| formula | space group | system | functional | remark | result | experimental value |
|---|---|---|---|---|---|---|
| Ag1 Li1 O1 | I4/mmm, #139 | - | r2SCAN | - | total magnetic moment per atom 0.00 μ_B/atom | - |
| Cs3 S3 Tm1 | C2/m, #12 | - | HSE06 | 4f levels left out | calculated direct gap E_g^dir 3.47 eV; calculated E_gap with SO coupling 3.47 eV | - |
| Al7 Cu2 Y3(022̄1) surface | R3̄m, #166 | - | r2SCAN | - | surface energy per unit area 1.38 J/m^2 | - |
| orthorhombic lanthanum indium oxide(121) surface | - | - | r2SCAN | - | surface energy per unit area 1.16 J/m^2 | - |
| Ga2 Ge1 N4 Zn1(110) surface | I4̄2m, #121 | - | r2SCAN+rVV10 | - | surface energy per unit area 2.22 J/m^2 | - |
| As1 N1 Sr2 Zn1 | P2₁/m, #11 | - | HSE06 | - | calculated direct gap E_g^dir 1.60 eV | - |
| Cu3 Pt1 Sr4 | Pmm2, #25 | - | r2SCAN | - | ρ 5.51 g cm⁻³; energy relative to competing phases 33 meV atom⁻¹; crystal binding energy relative to isolated atoms 3.35 eV/atom; total DOS at the Fermi energy 0.44 per eV per atom | - |
| Ca1 Mg3 O4 | Imm2, #44 | - | r2SCAN | - | shear elastic modulus 53 GPa; elastic modulus 138 GPa | - |
| Ruddlesden–Popper Sr₃Zr₂O₇ | Cmc2₁, #36 | - | r2SCAN | - | BTE-calculated LTC along the a axis at room temperature using r2SCAN 2.12 W/mK; b-axis lattice thermal conductivity at room temperature from the Boltzmann transport equation with r2SCAN 2.32 W/mK; lattice thermal conductivity κ_L in the c direction at room temperature from the phonon BTE with the r2SCAN functional 2.41 W/mK; phonon mean free path at 50% cumulative lattice thermal conductivity at room temperature (BTE, r2SCAN) 27.2 nm; r2SCAN-BTE orientationally averaged lattice thermal conductivity at room temperature in the isotopically pure limit 2.29 W/mK; four-phonon scattering rate of heat-carrying phonons normalized to their total rate at room temperature (Boltzmann equation, r2SCAN functional) 10.0 % | - |
| ordered CuGa₀.₅Al₀.₅Se₂ | I4̄, #82 | - | DD-RSH-CAM with spin-orbit coupling | - | calculated bandgap energy 2.34 eV | CuGa0.5Al0.5Se2 (alloy): band gap = 2.21 eV (single crystal, 10 K, from A exciton series, wavelength-modulated reflectivity) |
| Ca2 Ga4 Sr1 | Immm, #71 | - | r2SCAN | - | bulk modulus K 43 GPa | - |
| Ca2Sn3O8 | C2/m | - | BSE on r2SCAN | - | X-ray linear dichroism (XLD) at the oxygen K edge 1.92 Mb; BSE core-exciton binding energy of the first O K-edge peak -0.3 eV | - |
| Ag2AlBS4 | I-4 | - | HSE06 | - | calculated bandgap energy 3.24 eV | - |
| La1 Sc4 Te6 | Cmcm, #63 | - | r2SCAN | - | calculated bandgap energy 0.00 eV | - |
| K3SbSe3 | P213 | (110) surface | r2SCAN+rVV10 | - | surface energy per unit area 0.32 J/m^2 | - |
| Mg3 Ru2 | P4₁32, #213 | - | r2SCAN | - | total magnetic moment per atom 0.00 μ_B/atom | - |